Calculated properties

| Formula | Symmetry | Case | Theory | Remark | Formation energy [eV] |
|---|---|---|---|---|---|
| MgCdSn2O6 | R3 | neutral Mg-on-Cd antisite, 40-atom cell, from the pure elements | LDA | doubtful: it includes the strain energy of another functional's geometry | -2.81 |
| AlCu2InO4 | P-3m1 | neutral O vacancy (next to 3 Al and 1 Cu), 32-atom cell, from the pure elements | r²SCAN | doubtful: it includes the strain energy of another functional's geometry | 5.77 |